* Co1 Cu2 Ti1 (Pmmn, No. 59): r²SCAN largest atomic moment 0.93 μB, magnetisation 0.00 T, size of the spin polarisation at Fermi level 0.00 %, lead of parallel spins over the best other order -24 meV per magnetic atom